Calculated properties

β-Si3N4(0001) surface terminated with 6.0 OH nm⁻² and 6.0 NH nm⁻², tricarbonyl(1,3-cyclohexadiene)ruthenium adsorbed, 1.50 nm² cell, gas at 10 Pa by transition-state theory on HSE06-D3(BJ)//r2SCAN+rVV10 (remark: not checked against measurements; the slab has a lower form) => log10 of the equilibrium site occupancy (fraction of sites) by the intact molecule at 250 °C, neglecting reactions -8.4
clean Cu(111) surface, tetrakis(ethylmethylamido)hafnium adsorbed on a full inhibitor layer of pyridine (bound by pyridine → C5H4N* + ½ H2; 4.7 per nm²), less one molecule per cell,, 1.48 nm² cell, gas at 10 Pa by transition-state theory on optB88-vdW//r2SCAN+rVV10 (remark: not checked against measurements; with estimated vibrations) => log10 of the equilibrium site occupancy (fraction of sites) by the intact molecule at 250 °C, neglecting reactions -4.9
a-SiO2 (4.1 OH/nm²), tetraisopropoxohafnium adsorbed on a full inhibitor layer of acetic acid (bound by AcOH + OH* → C2H3O2* + H2O; 3.4 per nm²), 1.45 nm² cell, gas at 10 Pa by transition-state theory on HSE06-D3(BJ)//r2SCAN+rVV10 (remark: not checked against measurements; one patch of a glass that a learned potential made; the slab has a lower form; with estimated vibrations) => log10 of the equilibrium site occupancy (fraction of sites) by the intact molecule at 250 °C, neglecting reactions -5.9
a-HfO2 (6.7 OH/nm²), (cyclopentadienyl)tris(dimethylamido)hafnium adsorbed on a full inhibitor layer of butanoic acid (bound by nPrCOOH + OH* → C4H7O2* + H2O; 5.0 per nm²), less one molecule per cell,, 1.19 nm² cell, gas at 10 Pa by transition-state theory on rev-vdW-DF2//r2SCAN+rVV10 (remark: not checked against measurements; one patch of a glass that a learned potential made; with estimated vibrations) => log10 of the equilibrium site occupancy (fraction of sites) by the intact molecule at 250 °C, neglecting reactions -8.3
clean TiN(100), tricarbonyl(1,3-cyclohexadiene)ruthenium adsorbed on a full inhibitor layer of butylphosphonic acid (bound by BuPO3H2 → PC4H10O3* + ½ H2; 5.6 per nm²), 1.78 nm² cell, gas at 10 Pa by transition-state theory on rev-vdW-DF2//r2SCAN+rVV10 (remark: not checked against measurements; its electronic state is in doubt; with estimated vibrations) => log10 of the equilibrium site occupancy (fraction of sites) by the intact molecule at 250 °C, neglecting reactions -11.9
clean Ru(0001) surface, (cyclopentadienyl)tris(dimethylamido)hafnium adsorbed on a full inhibitor layer of ethanethiol (bound by EtSH → C2H5S* + ½ H2; 6.3 per nm²), less one molecule per cell,, 1.57 nm² cell, gas at 10 Pa by transition-state theory on r2SCAN+rVV10 (remark: not checked against measurements; with estimated vibrations) => log10 of the equilibrium site occupancy (fraction of sites) by the intact molecule at 250 °C, neglecting reactions -8.6
clean Mo(110) surface, MoO2Cl2 adsorbed on a full inhibitor layer of (diethylamino)trimethylsilane (bound by SiMe3(NEt2) → C4H10N* + SiC3H9*; 1.3 per nm²), less one molecule per cell,, 1.54 nm² cell, gas at 10 Pa by transition-state theory on optB88-vdW//r2SCAN+rVV10 (remark: not checked against measurements; with estimated vibrations) => log10 of the equilibrium site occupancy (fraction of sites) by the intact molecule at 400 °C, neglecting reactions 0.0
a-Al2O3 (7.2 OH/nm²), Mo(CO)6 adsorbed on a full inhibitor layer of methanethiol (bound by MeSH + OH* → CH3S* + H2O; 4.5 per nm²), less one molecule per cell,, 1.11 nm² cell, gas at 10 Pa by transition-state theory on r2SCAN+rVV10 (remark: not checked against measurements; one patch of a glass that a learned potential made; the slab has a lower form; with estimated vibrations) => log10 of the equilibrium site occupancy (fraction of sites) by the intact molecule at 250 °C, neglecting reactions -6.5
bare W(110), tetrakis(dimethylamido)hafnium adsorbed on a full inhibitor layer of 1,3-dimethylimidazol-2-ylidene (bound by IMe → C5H7N2* + ½ H2; 3.4 per nm²), less one molecule per cell,, 1.48 nm² cell, gas at 10 Pa by transition-state theory on rev-vdW-DF2//r2SCAN+rVV10 (remark: not checked against measurements; with estimated vibrations) => log10 of the equilibrium site occupancy (fraction of sites) by the intact molecule at 250 °C, neglecting reactions -7.9